First-principles data

| formula | space group | case | method | remark | result |
|---|---|---|---|---|---|
| amorphous InGaZnO4 of low density (4.75 g/cm³) | - | O atom (neighbours In at 2.10 Å (which has 5 O), In at 2.11 Å (5 O), In at 2.14 Å (4 O); 2.19 Å from the defect) at an O vacancy holding one H (charge -1; as H on metal; the missing O was bonded to 3 In; nearest metals In at 2.0 Å, In at 2.2 Å, In at 2.3 Å, Ga at 3.2 Å and Zn at 3.6 Å) | HSE06 ΔSCF on r2SCAN geometries | not checked against measurements; a learned potential made the glass; it may ionize in a larger cell; metals trap two of the electrons, and in HSE06 such forms are almost never as stable as charge +1; without the cell's charged background, about 0.2 eV higher per unit of positive charge | core-level O 1s binding-energy shift (relative to its element's mean in the defect-free film) -1.33 eV |
| atomistic model 2 of SiO$_{2}$ on the (110) surface of silicon | - | O atom (bonded to 2 Si at 1.61 Å with an angle of 123°; 3.5 Å from the defect's centre; 0.4 Å into the amorphous SiO2 from the interface) at a Si dangling bond (backed by three Si, a centre of the Pb family) (charge +1; 2.6 Å into the Si from the interface) in a stack | HSE06 ΔSCF | atoms' shifts narrowly missed their lab check; one small model of the interface | core-level O 1s binding-energy shift (relative to the same atom without the defect) 0.47 eV |
| HfSiO4 | I41/amd | vacancy of Hf next to interstitial H, charge -3, atom: O with 1 Si at 1.59 Å and 1 Hf at 2.06 Å, 2.2 Å from the defect | r2SCAN ΔSCF | such values missed their lab check | core-level O 1s binding-energy shift (relative to the perfect crystal) -2.17 eV; initial-state part of the O 1s shift (relative to the perfect crystal) -2.19 eV; final-state (screening) part of the O 1s shift (relative to the perfect crystal) 0.02 eV |
| amorphous SiO$_{2}$ surface with OH at an areal density of 4.1 nm⁻² | - | O atom (in C4H10OSi; bonded to C and Si; accepting an H bond from O) of the adsorbed product of the step O-H* + O-Si(nPr)(OMe)2* → (O)2Si(nPr)(OMe)* + MeOH (earlier: Si(nPr)(OMe)3 binds at O-H and loses OMe as MeOH), surface coverage 0.69 nm⁻² | PBEsol ΔSCF on r2SCAN+rVV10 geometries | not checked against measurements; one small patch, and a learned potential made the glass; the surface is metastable, as it has a lower form; the product may have lower forms | core-level O 1s binding-energy shift (relative to O bonded to C and Si in gaseous Si(nPr)(OMe)3) 0.59 eV |
| Al$_{2}$O$_{3}$ on InGaZn$_{4}$O$_{7}$ (both amorphous) | - | O atom (bonded to 1 H at 0.98 Å and 2 Zn at 1.93 to 1.97 Å; bonded to the added H; 1.2 Å into the amorphous InGaZn4O7 from the interface) at Si on Zn's site with added H (charge +1; 2.6 Å into the amorphous InGaZn4O7 from the interface) in a stack | HSE06 ΔSCF | atoms' shifts narrowly missed their lab check; one small model of the interface; includes a wider rearrangement of the stack | core-level O 1s binding-energy shift (relative to the mean line inside the amorphous InGaZn4O7 without the defect) 1.28 eV |